Calculated properties

## KLaHf2O6 [Pmm2]
mBJ results
remark: doubtful
directionally averaged hole effective mass (harmonic mean): 2.323 m_0

## rhombohedral Al3YO6 [R3]
DFT-LDA results
remark: doubtful
directionally averaged hole effective mass (harmonic mean): 1.044 m_0

## tetragonal SnHfSr2O6 [I4/m]
WC results
remark: doubtful
directionally averaged hole effective mass (harmonic mean): 2.165 m_0

## CdI2, free-standing 2D crystal, in-plane ε_xx = ε_yy = +1%
DFT (PBE) results
directionally averaged hole effective mass (harmonic mean): 0.684 m_0
elastic strain energy: 0.950 meV per atom
mean in-plane stress (σ_xx + σ_yy)/2 (negative in compression): 0.313 N/m

## tetragonal Pb2LuSbO6 [P4/mmm]
AM05 results
remark: doubtful: the gap is so narrow that the bands may be inverted
directionally averaged hole effective mass (harmonic mean): 0.787 m_0

## tetragonal TiAl2PbO6 [I-42m]
AM05 results
remark: doubtful
directionally averaged hole effective mass (harmonic mean): 0.841 m_0

## tetragonal Ti2CaBaO6 [P4mm]
DFT (PBE) results
remark: doubtful
directionally averaged hole effective mass (harmonic mean): 1.400 m_0

## hexagonal Mg2PBr [P-6m2], +4.5% shear deformation between [1-100] and [11-20]
GLLB-SC results
remark: doubtful
directionally averaged hole effective mass (harmonic mean): 0.957 m_0

## Mg2BrCl3 [C2/m]
PBE+D3(BJ) results
remark: doubtful
directionally averaged hole effective mass (harmonic mean): 1.323 m_0

## orthorhombic Hg2PbSeTe2 [Imm2], in the PbCd2SeTe2 lattice
DFT (PBEsol) results
remark: doubtful
directionally averaged hole effective mass (harmonic mean): 0.613 m_0

## triclinic CrSr2N3 [P-1], at 12 GPa
MS2 results
remark: doubtful
directionally averaged hole effective mass (harmonic mean): 2.636 m_0

## monoclinic SiO2 [Cc]
r2SCAN meta-GGA results
remark: doubtful
directionally averaged hole effective mass (harmonic mean): 2.507 m_0

## rhombohedral Ge3Si3N8 [R3], -1.6% biaxial strain parallel to (0001)
DFT-LDA results
remark: doubtful
directionally averaged hole effective mass (harmonic mean): 1.291 m_0
elastic strain energy: 9.578 meV per atom

## monoclinic SnGe3S4 [Pm]
rev-vdW-DF2 results
directionally averaged hole effective mass (harmonic mean): 0.443 m_0

## trigonal Zn3HgSeTe3 [P3m1], at 3 GPa
r2SCAN meta-GGA results
directionally averaged hole effective mass (harmonic mean): 0.230 m_0

## Sn4S5Se3 [Cm], -0.8% uniaxial strain along [100]
DFT (PBEsol) results
remark: doubtful
directionally averaged hole effective mass (harmonic mean): 0.551 m_0

## hexagonal LaBe2N2Cl [P-6m2]
DFT (PBE) results
remark: doubtful
directionally averaged hole effective mass (harmonic mean): 2.117 m_0

## rhombohedral Zn2Cd2Be3Se7 [R3m]
DFT (PBEsol) results
directionally averaged hole effective mass (harmonic mean): 0.451 m_0

## Pb2Ge2Se2TeS [Pm]
DFT (PBE) results
directionally averaged hole effective mass (harmonic mean): 0.348 m_0

## tetragonal VTaK2O6 [P4/mmm]
r2SCAN meta-GGA results
remark: doubtful: the gap is so narrow that the bands may be inverted
directionally averaged hole effective mass (harmonic mean): 1.683 m_0

## orthorhombic In2O3 [Pbcn]
DFT (PBEsol) results
remark: doubtful
directionally averaged hole effective mass (harmonic mean): 2.067 m_0

## CdAlGaS4 [I-4], -3% biaxial strain in the (110) plane, other dimensions held
DFT (PBE) results
directionally averaged hole effective mass (harmonic mean): 0.470 m_0

## cubic TaBiPb2O6 [Fm-3m]
DFT-LDA results
directionally averaged hole effective mass (harmonic mean): 0.324 m_0

## tetragonal TiZrSr2O6 [P4/mmm], at 15 GPa
DFT-LDA results
directionally averaged hole effective mass (harmonic mean): 1.171 m_0

## monoclinic Al4S3Se3 [P2/m], +1.5% [100] uniaxial strain
TASK results
directionally averaged hole effective mass (harmonic mean): 0.592 m_0

## tetragonal Ti2LaNaO6 [P4/mmm], +1.12% shear deformation between [110] and [001]
DFT (PBEsol) results
remark: doubtful
directionally averaged hole effective mass (harmonic mean): 1.219 m_0

## PbCsCl2Br perovskite [P4/mmm], -2% [100] uniaxial strain
SCAN results
directionally averaged hole effective mass (harmonic mean): 0.170 m_0

## rhombohedral Zn4MgO5 [R3m]
BLYP results
directionally averaged hole effective mass (harmonic mean): 0.635 m_0

## YSc2InN4 [Pmm2], +2% biaxial strain in the (001) plane
DFT (PBEsol) results
directionally averaged hole effective mass (harmonic mean): 0.353 m_0
elastic strain energy: 11.88 meV per atom
avg. in-plane stress (+ = tension): 7.697 GPa

## rhombohedral Au3AgO2 [R-3m], -0.75% biaxial strain parallel to (0001)
TPSS results
directionally averaged hole effective mass (harmonic mean): 0.347 m_0
elastic strain energy: 0.435 meV per atom
avg. in-plane stress (+ = tension): -0.478 GPa

## SrAl2TiO6 [P4/mmm]
TPSS results
directionally averaged hole effective mass (harmonic mean): 0.653 m_0

## tetragonal SnSiO4 [I4_1md]
TPSS results
directionally averaged hole effective mass (harmonic mean): 1.335 m_0